Crystal & Method & P-O distance to the leaving ligand in the reactant [Å] & Total Wiberg-Mayer bond order to the leaving ligand & Relaxed force constant of the bond that breaks [N/m] & Bader charge on the leaving ligand in the reactant [e] & Electronic dissociation energy to unrelaxed fragments [kJ/mol] \\
\hline
gas-phase reaction PH2(OiPr) → PH2 + OiPr & PBE0-D3(BJ) & 1.631 & 0.87 & 443 & -0.76 & 342 \\